Calculated properties

Within PBEsol, GaPSSe3 (#1) is found to have a hole effective mass (harmonic mean over directions) of 0.594 m_0, a polycrystalline shear modulus in the Voigt-Reuss-Hill approximation of 14.71 GPa, an isotropic Young's modulus in the Voigt–Reuss–Hill (VRH) scheme of 36.03 GPa, a Poisson's ratio from the Hill-averaged bulk and shear moduli of 0.225 and a vL (polycrystal) of 3.156 km/s.